Crystal  Symmetry  Theory  Remark  Formation energy [eV per atom]
YSc$_5$N$_6$  Pmmm, #47  DFT (LDA)  doubtful: it includes the strain energy of another functional's geometry  -2.5